DFT results

formula  symmetry  system  theory  result
CoNi2Si4  R-3m  on the lattice of PtNi2Si4  PBEsol  calculated VBM–CBM gap 0.00 eV
Ba<sub>2</sub>ScBiO<sub>6</sub>  No. 225  -  r2SCAN  lattice parameter a 8.397 Å; density ρ 7.007 g/cm3; avg. NN distance r<sub>NN</sub> 2.272 Å